Compound  Space group  System  Functional  Result
Sc₃CoC₄  #71  +4.5% biaxial strain in the (001) plane  DFT (PBEsol)  maximum first-shell Co–neighbour separation r_max 2.067 angstrom; strain along the (001) plane normal -2.467 %
Co₂Ge  #62  -1% biaxial strain in the (010) plane  DFT (PBEsol)  maximum first-shell Co–neighbour separation r_max 2.729 angstrom; strain along the (010) plane normal 0.967 %